Calculated properties

compound & symmetry & system & theory & formation enthalpy [eV/atom] & experimental value \\
\hline
ZrNiCu2 & No. 139 & - & DFT (r2SCAN) & -0.16 & - \\
Al3NbO6 & No. 1 & - & DFT (r2SCAN) & -3.07 & - \\
Hf3B & No. 26 & - & DFT (r2SCAN) & -0.39 & - \\
Cu4FeAl3O8 & No. 166 & - & r2SCAN+U & -2.09 & - \\
ordered Ga0.2Al0.8N & No. 156 & - & DFT (r2SCAN) & -1.43 & - \\
CuAu2GeP2 & No. 7 & - & r2SCAN+rVV10 & -0.06 & - \\
CuAu2O4 & No. 70 & - & DFT (r2SCAN) & -0.25 & - \\
Ir2O3 & No. 2 & - & DFT (r2SCAN) & -0.74 & - \\
MgScVS4 & No. 8 & - & r2SCAN+rVV10 & -1.64 & - \\
orthorhombic PdSi & - & ISPIN = 1 & DFT (r2SCAN) & -0.51 & PdSi (Pnma): formation enthalpy = -57.7 kJ/mol, or -0.299 eV/atom (298 K) \\
V2MoO7 & No. 2 & - & r2SCAN+U+rVV10 & -2.20 & - \\
ordered Hf0.5Zr0.5O & No. 174 & - & DFT (r2SCAN) & -2.85 & - \\